Simulation summary

| Formula | Symmetry | System | Method | Remark | Result |
|---|---|---|---|---|---|
| Ge2Si5C5 | P3m1 | Ga substituting for Si (site 3 of 5), 1 in 20 | rMS-RPBEl | doubtful: it includes the strain energy of another functional's geometry | substitution energy -0.11 eV |
| monoclinic S3Zr2 | C2/m | neutral point defect V_Zr (site 3 of 3), 30-atom cell | r2SCAN+D3(BJ)-ATM | - | D(E) averaged from about 0.4 eV below to about 0.4 eV above EF 0.332 states/eV per atom |
| NbRh5 | - | (100) film, about 8 Å thick, with Mo for the outermost Nb | hybrid DFT (HSE06) | - | D(E) averaged from about 0.2 eV below to about 0.2 eV above EF 0.803 states/eV per atom |
| CaCoMnGe2 | I-4m2 | (100) surface, 3.9 Å film | hybrid DFT (HSE06) | doubtful | vacuum work function 3.46 eV |
| trigonal Bi2In2Se5 | P-3m1 | - | rVV10 | - | lattice constant a 4.252 angstrom; unit cell dimension c 16.38 angstrom |
| orthorhombic HfMo2Si8W | Cmmm | neutral point defect H_i, 24-atom cell | BLYP | - | D(E) averaged from about 0.4 eV below to about 0.4 eV above EF 0.217 states/eV per atom |
| BaCo3NiO8 | R-3m | - | hybrid DFT (HSE06) | doubtful: the k-points may have missed a band edge, or a crossing of bands | calculated highest occupied to lowest unoccupied eigenvalue gap 0.894 eV |
| PdAu2Cu2Zn2 | C2/m | - | DFT-PBEsol | - | D(E) averaged from about 0.4 eV below to about 0.4 eV above EF 0.307 states/eV per atom |
| orthorhombic AlCo2(100) surface | Cmmm | 6.0 Å film | DFT-PBEsol | - | vacuum work function 4.93 eV |
| tetragonal Au4BiInSb2 | I4/mmm | neutral point defect V_Sb, 32-atom cell, from the pure elements | r2SCAN+SOC | doubtful: it includes the strain energy of another functional's geometry | formation enthalpy 0.87 eV |
| orthorhombic As2Ga3InP2 | Pmm2 | point defect Sn_In (next to 2 As and 2 P), 1 in 4 | DFT (r2SCAN) | doubtful | substitution energy 1.51 eV |
| monoclinic Ga4SSe3 | C2/m | freestanding sheet, 3 layers | r2SCAN+D3(BJ) | - | average distance from each atom to its closest neighbor 2.406 angstrom; out-of-plane distance between the outermost atoms 20.79 angstrom; mean interlayer d-spacing 8.001 angstrom |
| Sr2Ir | - | (110) film, about 8 Å thick, with Rh for the outermost Ir | hybrid DFT (HSE06) | - | D(E) averaged from about 0.2 eV below to about 0.2 eV above EF 0.656 states/eV per atom |
| tetragonal S2SeTeZn4 | I-4 | neutral point defect Li_i, 32-atom cell, from the pure elements | hybrid DFT (HSE06) | doubtful: it includes the strain energy of another functional's geometry | formation enthalpy 1.24 eV |
| hexagonal Hf2MnO3 | P-62c | - | DFT (LDA) | doubtful: it includes the strain energy of another functional's geometry | ΔE_mix vs. P-62m HfO and P-62m MnO -71.64 meV/atom |
| tetragonal Ge7Ir5 | I4mm | neutral point defect Ir_Ge (5-fold site), 36-atom cell | DFT (r2SCAN) | - | D(E) averaged from about 0.4 eV below to about 0.4 eV above EF 0.405 states/eV per atom |